DFT results

Q: What does r2SCAN ΔSCF on r2SCAN+rVV10 geometries give for a C atom (bonded to 3 H and N; one of 8 alike) of intact adsorbed Zr(NMe2)4 on hydroxylated α-Al2O3 (0001) facet with bridge-bonded OH at a surface concentration of 15.3/nm² (coverage 0.73 per nm²) (remark: its lab check passed, but had no case like this)?
A: The C 1s core ionization energy (relative to the vacuum level of the surface with no adsorbate, calibrated using one experimental peak) is 289.68 eV.

Task: estimate the r2SCAN ΔSCF on r2SCAN+rVV10 geometries result for a C atom (in a molecule with no bond to the surface; bonded to H and 2 C; one of 3 alike) of intact adsorbed pyridine on (101) face of alpha-cristobalite SiO2 carrying 4.9 hydroxyls per square nanometre as single silanols (coverage 0.61 per nm²) (remark: its lab check passed, but had no case like this).
Answer: C 1s core ionization energy (relative to the vacuum level of the surface with no adsorbate, calibrated using one experimental peak) 290.79 eV

Task: estimate the RPBE ΔSCF on r2SCAN+rVV10 geometries result for a C atom (in CO; bonded to O, and to Ir of the surface; one of 2 alike) of reacted Cr(CO)6 (split into C4CrO4 (on Ir) and 2 × CO (on Ir)) on pristine iridium (111) substrate (coverage 0.98 per nm²) (remark: its lab check passed, but had no case like this; other products may be lower).
Answer: C 1s core-level binding energy (CLBE, Fermi-level reference, aligned to one measured peak) 285.96 eV

Q: What does RPBE ΔSCF on r2SCAN+rVV10 geometries give for a C atom (bonded to H and 2 C, and to Ru of the surface; C-C 1.44 Å, C-surface Ru 2.17 Å; one of 2 alike) of intact adsorbed PhSH on bare Ru(0001) (coverage 0.99 per nm²) (remark: its lab check passed, but had no case like this; at best metastable, as a reacted form is lower)?
A: The C 1s core-level binding energy (CLBE, Fermi-level reference, aligned to one measured peak) is 284.28 eV.